Q: What does PBE0-D3(BJ)/SMD//B3LYP-D4 give for the aqueous cleavage of the Si-Si bond of SiH(OH)-SiH2 in the ring SiH(OH)(SiH2)5 (a cluster model of amorphous silicon) by HF (3 further explicit waters, etchant at 1 mol/L, associative path) (remark: this method missed its lab check)?
A: The Gibbs free energy of the product complex relative to the separated reactants at 25 °C is -64.2 kJ/mol.

Q: What does G0W0@r²SCAN + r²SCAN+rVV10 relaxation energies give for interstitial Ag in α-GeSe (Pnma) (remark: a lower state may be missing; less sure for a partly filled d or f shell; not converged with the cell's size; not checked against measurements)?
A: The (+/−) CTL above the VBM is 1.08 eV.

Task: estimate the PW6B95-D3(BJ)//ωB97X-D3(BJ) result for the gas-phase protolysis WOFI3 + HI → WOI4 + HF (remark: the same calculation in ωB97M-V missed its lab check on activation energies).
Answer: Δ‡H at 298 K (singlet PES, referenced to separated reactants) 39.6 kJ/mol

Task: estimate the r²SCAN molecular dynamics result for the recoil ejection of Si(OH)2 from the surface of siloxane-reconstructed bare α-quartz SiO2(0001) after addition of HF at 4.9 nm⁻² (19.47 eV kick of the Si(OH)2 group as a whole away from the surface along its normal, attached through 2 Si-O bonds, Si 1.32 Å below the topmost atom, 1.44 nm² cell at 0 K, one trajectory, fragment = kicked atoms with any co-departing ligands, minus dropped ones).
Answer: height gained by the departing fragment at t = 110.17 fs 3.50 Å, height gained by the departing fragment at t = 140.72 fs 4.01 Å and height gained by the departing fragment at t = 176.39 fs 4.51 Å

Task: estimate the optB88-vdW on rev-vdW-DF2 geometries result for an ordered monolayer of the phosphonic acid C10H6F17O3P (R-PO(OH)2 → RPO3H* + H*, R = 1H,1H,2H,2H-perfluorodecyl, H* on a surface anion) on bare wurtzite ZnO(10-10) (2.98 molecules per nm², 1 per cell) (remark: this kind of calculation missed its lab check; such changes were mostly too negative).
Answer: ΔWF upon coating (vacuum-level offset, band bending not included) 1.17 eV

Task: estimate the r²SCAN ΔSCF result for O on C's site next to Sc on Si's site in 4H-SiC (P63mc) (4H polytype, charge -1, on the C site with 4 Si at 1.88 to 1.90 Å and the Si site with 4 C at 1.88 to 1.89 Å, atom: O with 2 Si at 1.67 to 1.68 Å and 1 Sc at 2.11 Å, part of the defect) (remark: such values missed their lab check).
Answer: O 1s binding energy minus that of oxygen substituting for carbon in charge state +2 -2.85 eV, O 1s initial-state CLS vs. O_C (q = +2) -3.61 eV and final-state component of the O 1s CLS (vs. O_C with q = +2) 0.76 eV

Q: What does r²SCAN give for a free-standing 1.13 nm thick (11-20) film of MoP (P-6m2) (7 atomic layers, with 5.6 F atoms/nm² adsorbed in an ordered layer on the top face) (remark: magnetic here, unlike the bulk, perhaps spuriously; functionals differ widely on its moments)?
A: The density of states at the Fermi energy per conductor atom is 0.393 states/(eV atom).

Task: estimate the HISS result for a Ti dopant on a Ga site in gallium(III) phosphide (GaP) (N↑ − N↓ equivalent to 1 μB at q = 0 and 2 μB at q = -1) (remark: such values missed their lab check).
Answer: photon energy of vertical emission on electron capture at charge 0, if radiative 0.78 eV, E_opt (vertical), electron photoionization to the conduction band from charge -1 1.02 eV, vertical emission energy for radiative hole capture at charge state -1 1.52 eV and vertical optical ionization energy, hole to the valence band, initial charge state 0 1.76 eV

Task: estimate the PBEsol on r²SCAN geometries result for a Hf dopant on a vanadium site in vanadium mononitride (VN) (P-6m2, No. 187) (rich limits from the elemental reference phases or the onset of spontaneous vacancy formation, neglecting secondary compound phases) (remark: not checked against measurements).
Answer: heat of solution of bulk hafnium at the V-rich limit 1.08 eV and heat of solution of bulk hafnium at the N-rich limit -1.67 eV

Task: estimate the PBEsol on r²SCAN+rVV10 geometries result for the VN(001)/wz-Al0.67Sc0.33N(0001)/VN(001) stack in short circuit (film thickness 8 cation planes, less abundant cation ordered in zigzag chains, rock-salt-structured VN strained in-plane to match the film, atomically sharp interfaces, single-domain state) (remark: the same calculation in HSE06 missed its lab check; sensitive to spin).
Answer: Schottky barrier for electrons ΦBn (P away from the contact) 1.15 eV, electron Schottky barrier height with polarization pointing toward the interface 0.49 eV, hole Schottky barrier height with polarization pointing away from the interface 1.37 eV and p-type SBH (polarization into the interface) 2.04 eV

Q: What does HSE06+D3(BJ) give for interstitial H near the interface of amorphous Al2O3 on SnO(001) (0.0 Å deep on the SnO side of interface 1, q = +1 bonds to 1 O, q = -1 bonds to 1 Sn) (remark: one site in one model; the H stays a proton, with its electrons on the stack's own atoms; this method missed its lab check)?
A: The A_iso(119Sn) of the atom with the highest spin population, q = 0 is 593.4 MHz.

Task: estimate the r²SCAN+rVV10//rev-vdW-DF2 result for the H2O* → OH* + H* step on an Ir(111) slab with 2.5 Me-amd per nm² already adsorbed (1.61 nm² cell, Me-amd: N,N'-dimethylacetamidinate) (remark: the same calculation in rev-vdW-DF2 missed its lab check on clean surfaces' barriers; it binds differently on the clean surface; the clean surface's cell may differ in width).
Answer: transition-state energy relative to that on the clean surface, both referenced to the gas phase -0.01 eV

Q: What does PBEsol ΔSCF on r²SCAN+rVV10 geometries give for a surface Ta atom (bonded to 3 N, and to 2 C and Mo of the adsorbate; level with the adsorbate-free surface's top heavy atom) beside reacted Mo(CO)6 (split into C5MoO5 (on Ta) and CO (on Ta)) on bare θ-TaN(0001), ending in Ta (1.12 nm⁻² coverage) (remark: its lab check passed, but had no case like this; the surface is metastable, as it has a lower form; its calibration, in a metal, may not carry over; other products may be lower)?
A: The Ta 4f7/2 core-level binding energy relative to EF (calibrated against one experimental peak) is 23.00 eV.

Task: estimate the r²SCAN result for an Ag interstitial in dizinc stannate (Zn2SnO4) (P4_122, No. 91) (remark: the guest may have taken a host atom's site; this charge state isn't settled).
Answer: shortest Ag–O separation, defect charge +3 2.14 Å

Task: estimate the ωB97X-D3(BJ) result for the gas-phase reaction of HfF4 with CH3C(O)OH to form Hf(CH3C(O)O)F3 by proton transfer and HF elimination.
Answer: ΔSr(T = 298 K, P = 1 bar) -9.0 J/(mol K) and ΔZPE of reaction -8.0 kJ/mol

Q: What does HSE give for a regular Si atom (as a self-trapping site) near the interface of SiO2 on Si(001) (2.3 Å deep in the a-SiO2 layer measured from interface 2, bonded to 4 O) (remark: one site in one model; shallow levels aren't counted)?
A: The q for all EF within the Si band gap is 0.00 e.